First-principles data

crystal	system	method	remark	solute segregation energy at the as-cleaved fracture surface, no redistribution to more stable sites, relative to a substitutional site in bulk Mo (negative means attraction to the surface) [eV]
Cr solute at the Σ11 (113)/[1-10] symmetrical tilt grain boundary of bcc Mo	one solute per 0.99 nm² of boundary area	r²SCAN	not checked against measurements	-0.67